Task: estimate the r2SCAN+rVV10 result for Rb2TeI6 [Fm-3m].
Answer: mean Bader atomic volume of rubidium 32.6 Å³, mean Bader atomic volume of tellurium 22.5 Å³ and mean Bader atomic volume of iodine 50.1 Å³

Q: What does r2SCAN+rVV10 give for Sn₂SeS [Pmc2₁, #26]?
A: The Pugh's ratio B/G is 1.53, the longitudinal acoustic velocity is 3.26 km s⁻¹, the speed of sound (transverse waves) is 1.93 km s⁻¹, the average speed of sound is 2.13 km s⁻¹, the Θ_D is 215 K and the κ_ph,min is 0.45 W m-1 K-1.

Task: estimate the r2SCAN result for Ba₂BiCuO₆ [I4/mmm, #139].
Answer: ratio of absorption cross-section to particle volume for a small sphere suspended in water at wavelengths of 400 to 700 nm 27 μm²/μm³ and ratio of absorption cross-section to particle volume for a small sphere suspended in water at wavelengths of 700 to 1350 nm 8.3 μm²/μm³

Task: estimate the r2SCAN result for RbNa₂PuF₆ [R3, #146].
Answer: site-projected magnetic moment of Pu 4.36 Bohr magnetons

Q: What does r2SCAN give for La₂Ir₃AuGa₄ [P4̄m2, #115]?
A: The mean Bader atomic volume of lanthanum is 20.9 Å³, the mean Bader atomic volume of iridium is 24.4 Å³, the mean Bader atomic volume of gold is 22.1 Å³ and the mean Bader atomic volume of gallium is 14.0 Å³.

Q: What does r2SCAN give for cubic ReO3 [Pm-3m]?
A: The real part of the relative permittivity at 633 nm is -3.3 and the imaginary part of the dielectric function at 633 nm is 0.52.

Task: estimate the r2SCAN result for CoIrPt [I4mm, #107].
Answer: Co 3d PDOS at E_F (states/eV/Co atom) 1.08, Ir 5d PDOS at E_F (states/eV/Ir atom) 1.32 and Pt 5d PDOS at E_F (states/eV/Pt atom) 0.68

Q: What does HSE06 give for Hg₃SeS₂ [Cc, #9]?
A: The computed E_g (direct) is 0.17 eV, the computed band gap with SOC is 0.14 eV and the computed lowest direct energy gap with spin–orbit effects is 0.14 eV.